| Compound | Case | Method | Nuclear quadrupole coupling constant of ¹¹B [MHz] | EFG asymmetry parameter η | net unpaired spin inside the atomic Voronoi polyhedron [electrons] | net p-electron spin within the atom's projector augmented-wave sphere [electrons] |
|---|---|---|---|---|---|---|
| hexagonal boron nitride | boron–nitrogen divacancy, at the measured lattice, charge -1, spin 1/2, about C2v symmetry, nucleus: B with 3 N at 1.43 to 1.45 Å, 3.78 Å from the atom with the most spin, mean of 2 alike | HSE06 hybrid DFT | 3.69 | 0.10 | 0.001 | 0.001 |